Computed values

[r2SCAN] LaNi2Si in P63/mmc, no. 194: resistivity times mean free path along worst axis = 35.4 ×10⁻¹⁶ Ω m²
[r²SCAN+U] CoMnAsO6 in C2/c, no. 15: field gradient Vzz (Co) = 18.5 ×10²¹ V/m², field gradient's asymmetry (Co) = 0.16, quadrupole coupling size (Co) = 187 MHz, highest NQR line (Co) = 40.0 MHz, field gradient Vzz (Mn) = 0.98 ×10²¹ V/m², field gradient's asymmetry (Mn) = 0.53
[r2SCAN] ZrTiSe in P4/nmm: elastic constant (C11) = 158 GPa, elastic constant (C12) = 97.6 GPa, elastic constant (C13) = 59.0 GPa, elastic constant (C33) = 84.9 GPa, elastic constant (C44) = 37.4 GPa, elastic constant (C66) = 107 GPa
[r²SCAN+rVV10] Ba2CdAsP in Cmc21, no. 36: distance to the next valence band = 0.11 eV
[r2SCAN] Ti2AuAl3 in R-3m, no. 166: bulk modulus = 128 GPa
[r²SCAN+rVV10] La5BiS4 in I4/mmm: energy of formation = -2.1 eV/atom
[r2SCAN] TaIr3 in P63/mmc: permittivity at 633 nm (ε1) = 19, permittivity at 633 nm (ε2) = 23
[r2SCAN] YSbO4 in I41/a, no. 88: nearest neighbours (Sb–O) = 1.90 Å, nearest neighbours (Y–O) = 2.32 Å